Simulation summary

Task: estimate the GGA-PBEsol result for Hf4RhZn (P4/mmm) (remark: without LO-TO splitting).
Answer: ω_max(Γ) 174 1/cm

Task: estimate the HSE result for Ba3O2Se (P-3m1) (at the lattice parameters of Ba3O2S).
Answer: theoretical direct band gap 2.715 eV